Calculated properties

* InGaZnO4 in a low-density amorphous state at 5.53 g/cm³, Zn atom (bonded to 4 O; 2.98 Å from the defect) at an O vacancy holding two H (charge +2; as one H on metal and a hydroxyl; the missing O was bonded to 1 In and 2 Ga; nearest metals Ga at 1.7 Å, In at 2.2 Å, Ga at 2.5 Å, Zn at 3.0 Å and Ga at 3.5 Å): DFT-r2SCAN (remark: not checked against measurements; a learned potential made the glass; without the cell's charged background, about 0.2 eV higher per unit of positive charge; with the core hole its sign may differ) initial-state Zn 1s core-level shift (CLS) from the mean Zn binding energy in the defect-free film -0.16 eV, initial-state contribution to the Zn 1s binding energy shift, referenced to the same atom with no defect present -0.08 eV